compound & symmetry & theory & elastic modulus c$_{11}$ [GPa] & elastic modulus c$_{12}$ [GPa] & elastic modulus c$_{13}$ [GPa] & elastic modulus c$_{22}$ [GPa] & elastic modulus c$_{23}$ [GPa] & elastic modulus c$_{33}$ [GPa] \\
\hline
C9H7AgN2 & P21 & r²SCAN+rVV10 & 13.5 & 3.8 & 3.6 & 16.5 & 9.6 & 80.1 \\
Hf$_4$AgIn & Cmmm & r²SCAN & 133 & 95.1 & 89.1 & 121 & 95.1 & 132 \\